Computed values

At the HSE03+SOC level, CoAgCu2Al6 (P3m1) shows a volume of 15.0 Å³ per atom.
At the DFT-PBEsol level, CdZn3Se3Te (R3m) (lattice fixed to that of MgZn3Se3Te) shows an electron effective mass of 0.07 electron masses.
According to rev-vdW-DF2, Zr2WTe6 (C2/m) has a density of 7.487 g/cm³, a mean distance to the nearest neighbour of 2.827 Å, a lattice constant a of 15.08 Å, a lattice constant b of 3.767 Å, a lattice constant c of 9.426 Å and a β of the conventional cell of 110.3 °.
According to r²SCANh, Ca2LaBiO6 (C2/m) has a calculated smallest direct gap of 3.080 eV.
At the PET-MAD-S 1.6 (machine-learned potential) level, Zr2PdSi2 (Immm) (+2% uniaxial strain parallel to [010]) shows an energy relative to the unstrained cell of 3.553 meV/atom and a uniaxial stress, positive in tension of 3.407 GPa.
According to PET-OMat-S (machine-learned potential), Ag8Sn (I4/mmm) has a formation energy of -0.01 eV per atom.
At the HSE06+D3(BJ) level, 1T-TaS2 (P-3m1) (-1% uniaxial strain parallel to [11-20]) shows a density of states within about 0.2 eV of the Fermi level of 0.384 states/eV per atom and a mean Fermi velocity of 6.776 10⁵ m/s.
At the HSE06+D3(BJ) level, SiO2 (P-3m1) shows a calculated band gap of 8.36 eV. Experiment gives SiO2 (phase not stated) a band gap of 9.0 eV (indirect).
At the rSCAN level, Ca2Al3Ga5 (Amm2) ((010) biaxial strain, ε = +2%) shows a density of states within about 0.2 eV of the Fermi level of 0.207 states/eV per atom.
At the DFT-HSE06 level, InSb (R-3m) shows a calculated band gap of 0.00 eV. In the lab, InSb (cubic, F-43m) shows a band gap of 0.18 eV (300 K).
According to PBEsol+DMFT, Hf3V3GeSi2 (P-62m) has a largest lasting moment of a d shell in the paramagnet of 0.855 μB, a largest instantaneous moment of a d shell of 2.065 μB and a mass enhancement of the quasiparticles of 1.727.
At the DFT-HSE06 level, 1T-TaTe2 (P-3m1) shows a density of states within about 0.2 eV of the Fermi level of 0.473 states/eV per atom and a mean Fermi velocity of 6.396 10⁵ m/s.